We ran DD-r²SCAN on an Y substitutional on Zr in m-zirconium(IV) oxide (N↑ − N↓ equivalent to 2 μB at q = +1 and 1 μB at q = 0, higher-lying local minimum at q = 0) (remark: the same atoms are lower as another defect; from an extrapolated curve; such values missed their lab check) and found that its ΔE_rel at q = +1, initial geometry q = 0 is 1.07 eV and its S (q = +1, from the q = 0 geometry) is 32.
When a C substitutional on O in cubic diindium trioxide (overall spin moment 0 μB when the defect charge is +6, 1 μB when it is +5) is calculated with DFT-r2SCAN (remark: it has rearranged away from the named sites; one charge is never the lowest (negative U); an unsure charge correction; the host also self-traps holes; such barriers missed their lab check, and real ones can be far lower), the height of the crossing point above the initial-state minimum in the configuration coordinate diagram, hole capture at q = +5 is 0.00 eV.
When a parallel bilayer of CdI2-type ZnBr2 on PtSe2 sliding from AbC AbC to AbC BcA stacking (sites lettered from the bottom, anions in capitals, strained to a common lattice) is calculated with r²SCAN+rVV10 (remark: not checked against measurements), the sliding barrier relative to AbC BcA stacking is 15.85 meV per unit cell, the sliding barrier per area (out of AbC BcA stacking) is 1.337 meV/Å² and the ΔE_slide out of AbC AbC stacking is 11.37 meV per unit cell.
When interstitial Al in amorphous HfAl2O5 (in charge state +3, EF = (E_VBM + E_CBM)/2, averaged over the most favourable site per cell) is calculated with DFT-r2SCAN (remark: not checked against measurements; a learned potential made the glass; the glass settled further in some cells), the heat of solution relative to bulk Al is -3.25 eV and the E_sol (ref. free Al atom) is -6.84 eV.
We ran DFT-r2SCAN on Zr (space group P63/mmc) (in shear on (0001) along [2-1-10], other stresses relaxed) and found that its ΔV/V0 at shear strain γ = 17.5% is -0.9 %, its ΔV/V0 at shear strain γ = 19.2% is -1.1 % and its ΔV/V0 at shear strain γ = 21% is -1.3 %.
When the reaction CpH* → (Cp)* + H* on Al/Cu-terminated θ-CuAl2(101) is calculated with harmonic transition-state theory on r²SCAN+rVV10//rev-vdW-DF2 (remark: the same calculation in rev-vdW-DF2 missed its lab check on barriers), the base-10 logarithm of the forward reaction rate constant in s⁻¹ at 200 °C is 8.9, the base-10 logarithm of the forward reaction rate constant in s⁻¹ at 300 °C is 9.9, the base-10 logarithm of the forward reaction rate constant in s⁻¹ at 400 °C is 10.6, the common logarithm of the rate constant of the back reaction in s⁻¹ per site, at 300 °C and unit coverages is 3.6 and the log10 γ at 300 °C, γ = reaction probability per gas-surface collision is -0.4.
When an In atom (neighbours O at 2.06, 2.09, 2.18, 2.24 and 2.28 Å; nearest metal Ga at 3.03 Å; 2.2 Å from the defect) at an O vacancy with one H 3.9 Å away (charge 0; as H on metal; the missing O was bonded to 1 In and 2 Ga; the metals nearest to the vacant site are Ga at 1.4 Å, In at 2.2 Å, In at 2.5 Å, In at 2.6 Å and In at 3.6 Å) in amorphous In-Ga-O with In:Ga = 3:1 is calculated with HSE06 on r²SCAN geometries (remark: a learned potential made the glass; this form is never the stable one in HSE06), the local s spin magnetization inside the PAW sphere is 0.017 electrons, the p-electron spin moment of the atom within its PAW sphere is 0.019 electrons and the on-site d spin population (PAW sphere) is 0.008 electrons.
When polar orthorhombic (Pca21) ZrO2 with Ge on 6.25% of the cation sites and Ce on 6.25% of the cation sites (stress-free, Zr28Ge2Ce2O64 SQS supercell, one configuration) is calculated with DFT (LDA) (remark: not checked against measurements), the average high-frequency dielectric constant ε∞ is 5.60.
When Mg on Si's site in 4H-SiC (space group P63mc) (4H polytype, charge 0, C3v symmetry, local vibrational mode: the 2nd highest of 3, mostly of atoms other than the defect's Mg, 2-fold degenerate, in a phonon gap) is calculated with DFT-r2SCAN (remark: its lab check passed, but had no case like this), the vibrational frequency in the harmonic approximation is 661 1/cm, the ω_harm (96-site cell, 1 k-point) is 652 1/cm and the vibrational frequency in the harmonic approximation with magnesium-26 rather than magnesium-24 in the defect center is 660 1/cm.
When the reaction In(acnac)2* + F* + Hacnac(g) → In(acnac)3* + HF(g) (acnac = 4-iminopent-2-en-2-olate) at a top In atom (originally bonded to 6 F) on InF3(01-12) (surface unit cell of 1.17 nm²) is calculated with r²SCAN+rVV10 (remark: not checked against measurements; a state may be metastable; crowded by its periodic images), the ΔE of ligand uptake is 0.66 eV.
We ran DFT-PBEsol on Sn_4/RuAl(110) (clean surface) (lowest-energy structure lying parallel to the surface) and found that its minimum Sn-Sn interatomic distance in the cluster is 3.22 angstrom, its shortest interatomic distance to Ru in the surface is 2.60 angstrom, its qB(cluster) is 0.88 e, its μ_spin(cluster), Hirshfeld is 0.0 Bohr magnetons and its adhesion energy relative to the free cluster frozen in its supported geometry (positive = bound) is 12.54 eV.
We ran HSE06-D3(BJ)//r²SCAN+rVV10 with a ωB97M-V cluster correction on the etch step (*Si)SiI3 + HI(g) → *SiH + SiI4(g) (HI breaking the last Si-Si back bond; once the site has reacted with 2 HI) on slab of Si(111) whose top-layer atoms are each capped with one H (1.15 nm² supercell) (remark: not checked against measurements) and found that its initial-state adsorption energy Ead (negative for binding) is -0.30 eV.